formula; space group; case; functional; result
beta-AlGaO3; -; -; GLLB-SC; conduction-band effective mass 0.38 m0
Sn8AuNi; C222; (001) plane strained biaxially by -1%; DFT-PBE; computed E_g 0.00 eV